Simulation summary

rhombohedral GeTe (R3m, No. 160), polar rhombohedral structure, in biaxial tension in (11-20), equal strains in the plane, free along its normal
functional: r²SCAN
remark: past the first instability in r2SCAN
d(Ge–Te) of the most stretched bond at biaxial strain ε = 8%: 3.680 Å
d(Ge–Te) of the most stretched bond at biaxial strain ε = 10%: 3.769 Å
d(Ge–Te) of the most stretched bond at biaxial strain ε = 12%: 3.850 Å
d(Ge–Te) of the most stretched bond at biaxial strain ε = 14%: 3.929 Å
d(Ge–Te) of the most stretched bond at biaxial strain ε = 16%: 4.004 Å